Task: estimate the r²SCAN result for MnRhBe<sub>2</sub> in Fm-3m.
Answer: rms Fermi velocity 7.75 10⁵ m/s, a-axis plasma frequency 6.06 eV, plasma frequency along the b axis 6.06 eV and ω<sub>p</sub>,c 6.06 eV

Task: estimate the r²SCAN result for Gd<sub>3</sub>CuO<sub>6</sub> in P-1.
Answer: volume 13 Å3/atom

Q: What does r²SCAN+U+rVV10 give for the 1:1 nickel phyllosilicate (10-12) surface in P31m (remark: perhaps lowered by a distortion)?
A: The surface energy is 1.1 J m⁻².

Task: estimate the r²SCAN result for CsCuS<sub>4</sub> in P2<sub>1</sub>2<sub>1</sub>2<sub>1</sub>.
Answer: high-frequency dielectric constant ε<sub>∞</sub> (r2SCAN) 5.04

Q: What does r²SCAN+U give for the (010) surface of columbite-type NiV2O6 in Pbcn?
A: The E<sub>ads</sub>(H) on an anion is -0.92 eV.

Task: estimate the r²SCAN+rVV10 result for potassium tetratitanate in C2/m.
Answer: volume 13 Å3/atom

Q: What does r²SCAN give for the Pd<sub>5</sub>HgSb (100) surface in P4/mmm?
A: The work function Φ is 4.7 eV.

Task: estimate the a learned potential (on structures that it relaxed and DFT didn't) result for byströmite (magnesium antimonate) (ion: O, by: vacancy, directions: 1).
Answer: O vacancy migration barrier along the lowest-energy path (machine-learning potential) 1.10 eV

Task: estimate the r²SCAN result for LaMo<sub>6</sub>Se<sub>4</sub>S<sub>4</sub> in P1.
Answer: bulk modulus B 80 GPa

Task: estimate the HSE result for InTaO<sub>3</sub> in C2/m.
Answer: calculated smallest direct band-gap energy E<sub>g</sub>,dir 2.49 eV

Task: estimate the RPBE result for the Mn<sub>11</sub>Pd<sub>21</sub> (111) surface in P4/mmm.
Answer: energy of hydrogen adsorption with the revised Perdew–Burke–Ernzerhof (RPBE) functional -0.36 eV

Task: estimate the r²SCAN result for LaAu<sub>2</sub>Al<sub>2</sub> in P4/nmm.
Answer: magnetic moment 0.0 μB per atom

Q: What does RPBE give for the SrAg<sub>2</sub>Al<sub>3</sub> (10-10) surface in P6/mmm?
A: The RPBE adsorption energy of COOH is -1.33 eV, the RPBE adsorption energy of HCOO is -2.58 eV and the COOH adsorption energy minus HCOO adsorption energy using the RPBE functional is 1.252 eV.

Task: estimate the r²SCAN+rVV10 result for the Tl<sub>2</sub>ErCl<sub>5</sub> (210) surface in Pnma.
Answer: surface energy 0.3 J m⁻²

Task: estimate the r²SCAN result for HfMn<sub>6</sub>GaGe<sub>5</sub> in P-6m2.
Answer: ΔE<sub>f</sub> -0.2 eV per atom

Task: estimate the HSE result for K<sub>2</sub>MgTe<sub>2</sub> in Ibam.
Answer: calculated smallest direct band-gap energy E<sub>g</sub>,dir 3.33 eV and calculated band-gap energy (incl. SOC) 3.07 eV